DFT results

## Al5AuPtSr (Imm2, #44)
DFT-r2SCAN results
states at the Fermi level per eV per atom of its element (Sr 4d): 0.23
states at the Fermi level per eV per atom of its element (Pt 5d): 0.16
states at the Fermi level per eV per atom of its element (Au 5d): 0.063
states at the Fermi level per eV per atom of its element (Al 3p): 0.23

## Ta3Ti3Sb2 (R32, #155)
DFT-r2SCAN results
states at the Fermi level per eV per atom of its element (Ti 3d): 1.57
states at the Fermi level per eV per atom of its element (Ta 5d): 1.04
states at the Fermi level per eV per atom of its element (Sb 5s): 0.017
states at the Fermi level per eV per atom of its element (Sb 5p): 0.13

## AgRa2O3 (Immm, #71)
DFT-r2SCAN results
states at the Fermi level per eV per atom of its element (Ag 4d): 0.20
states at the Fermi level per eV per atom of its element (Ra 6d): 0.009
states at the Fermi level per eV per atom of its element (O 2p): 0.12

## LaSc3Al8 (R3m)
DFT-r2SCAN results
states at the Fermi level per eV per atom of its element (La 5d): 0.90
states at the Fermi level per eV per atom of its element (La 4f): 0.073
states at the Fermi level per eV per atom of its element (Sc 3d): 1.03
states at the Fermi level per eV per atom of its element (Al 3p): 0.27

## AgSc4 (C2/m, #12)
DFT-r2SCAN results
states at the Fermi level per eV per atom of its element (Sc 3d): 1.05
states at the Fermi level per eV per atom of its element (Ag 4d): 0.094

## PdAgSbTe3 (Pnma, #62)
r²SCAN+rVV10 results
states at the Fermi level per eV per atom of its element (Ag 4d): 0.046
states at the Fermi level per eV per atom of its element (Pd 4d): 0.071
states at the Fermi level per eV per atom of its element (Sb 5s): 0.008
states at the Fermi level per eV per atom of its element (Sb 5p): 0.21
states at the Fermi level per eV per atom of its element (Te 5s): 0.013
states at the Fermi level per eV per atom of its element (Te 5p): 0.16

## Ga6InMg6 (Immm, #71)
DFT-r2SCAN results
states at the Fermi level per eV per atom of its element (In 5s): 0.16
states at the Fermi level per eV per atom of its element (In 5p): 0.44
states at the Fermi level per eV per atom of its element (Ga 4s): 0.12
states at the Fermi level per eV per atom of its element (Ga 4p): 0.40

## La5Ti2O12 (C2/m)
DFT-r2SCAN results
states at the Fermi level per eV per atom of its element (La 5d): 0.032
states at the Fermi level per eV per atom of its element (La 4f): 0.043
states at the Fermi level per eV per atom of its element (Ti 3d): 0.018
states at the Fermi level per eV per atom of its element (O 2p): 0.60

## Rh2Y6N (P2_1/c, #14)
DFT-r2SCAN results
states at the Fermi level per eV per atom of its element (Y 4d): 0.87
states at the Fermi level per eV per atom of its element (Rh 4d): 0.31
states at the Fermi level per eV per atom of its element (N 2p): 0.069

## Ni3MgB2 (P6_422, #181)
DFT-r2SCAN results
states at the Fermi level per eV per atom of its element (Ni 3d): 0.29
states at the Fermi level per eV per atom of its element (B 2p): 0.12

## WVC (P3m1, #156)
DFT-r2SCAN results
states at the Fermi level per eV per atom of its element (V 3d): 0.80
states at the Fermi level per eV per atom of its element (W 5d): 0.48
states at the Fermi level per eV per atom of its element (C 2p): 0.048

## SrZnBi2 (I4/mmm)
r²SCAN+rVV10 results
states at the Fermi level per eV per atom of its element (Sr 4d): 0.17
states at the Fermi level per eV per atom of its element (Zn 3d): 0.002
states at the Fermi level per eV per atom of its element (Bi 6s): 0.007
states at the Fermi level per eV per atom of its element (Bi 6p): 0.19

## PtNaF6 (R-3, #148)
DFT-r2SCAN results
states at the Fermi level per eV per atom of its element (Pt 5d): 1.18
states at the Fermi level per eV per atom of its element (F 2p): 0.24

## Ag6ZrMg5 (Immm, #71)
DFT-r2SCAN results
states at the Fermi level per eV per atom of its element (Zr 4d): 1.96
states at the Fermi level per eV per atom of its element (Ag 4d): 0.046

## IrMgGe (Pnma, #62)
DFT-r2SCAN results
states at the Fermi level per eV per atom of its element (Ir 5d): 0.46
states at the Fermi level per eV per atom of its element (Ge 4s): 0.043
states at the Fermi level per eV per atom of its element (Ge 4p): 0.39

## VCr3AlTe8 (R3m, #160)
r²SCAN+rVV10 results
states at the Fermi level per eV per atom of its element (Al 3p): 0.014
states at the Fermi level per eV per atom of its element (Cr 3d): 0.11
states at the Fermi level per eV per atom of its element (V 3d): 0.79
states at the Fermi level per eV per atom of its element (Te 5s): 0.004
states at the Fermi level per eV per atom of its element (Te 5p): 0.13